Calculated properties

We ran RPBE on rescaled PBEsol geometries on the surface step with line direction [11̄1] on the (110) plane of ruthenium monoaluminide (space group No. 221) (unreconstructed, monatomic step, from vicinal (4 3 1̄), terrace width 8.5 Å) (remark: such dipoles came out smaller than the few measured ones) and found that its step-edge dipole p_step per unit cell along the step (positive if the work function drops) is 0.080 D.

When the step along [-12-10] on the (10-10) surface of Ru (space group P63/mmc) (unreconstructed, terrace ending in a close pair of planes, one layer high, from the vicinal (30-31) surface with terraces 12.7 Å wide, second lowest-energy edge termination in PBEsol, whose least coordinated atom is Ru with 6 neighbours) is calculated with r²SCAN+rVV10 on rescaled PBEsol geometries (remark: run without spin, though a magnetic state lies lower; such dipoles came out smaller than the few measured ones), the step-edge dipole p_step per unit cell along the step (positive if the work function drops) is 0.308 D.

We ran RPBE on rescaled PBEsol geometries on B-steps, running along a close-packed direction with triangular microfacets, on the (111) surface of cobalt disilicide (C1 (fluorite) structure, non-reconstructed stepped (553) surface, whole Si-Co-Si sandwich outermost, stoichiometric one-layer steps between 14.1 Å terraces, energetically most favourable edge in PBEsol halfway between the chemical potential limits, edge coordination down to 6 at Co) (remark: rough, as it depends on the slab's thickness; such dipoles came out smaller than the few measured ones) and found that its step-edge dipole p_step per unit cell along the step (positive if the work function drops) is 0.155 D.

We ran RPBE on rescaled PBEsol geometries on the [011̄]-oriented step edge, as found on vicinal surfaces inclined toward (111), on the (211) face of molybdenum (space group No. 229) (unreconstructed, monatomic step, from vicinal (322), terrace width 9.0 Å) (remark: rough, as it depends on the slab's thickness; such dipoles came out smaller than the few measured ones) and found that its step-edge dipole p_step per unit cell along the step (positive if the work function drops) is 0.117 D.

When the surface step with line direction [11̄1] on the (110) plane of nickel monoaluminide (space group No. 221) (unreconstructed, monatomic step, from vicinal (3 2 1̄), terrace width 5.8 Å) is calculated with GGA-PBEsol (remark: such dipoles came out smaller than the few measured ones), the step-edge dipole p_step per unit cell along the step (positive if the work function drops) is 0.174 D.

When the surface step with line direction [001] on the (110) plane of elemental tantalum (space group No. 229) (unreconstructed, monatomic step, from vicinal (320), terrace width 11.6 Å) is calculated with LDA on rescaled PBEsol geometries (remark: such dipoles came out smaller than the few measured ones), the step-edge dipole p_step per unit cell along the step (positive if the work function drops) is 0.422 D.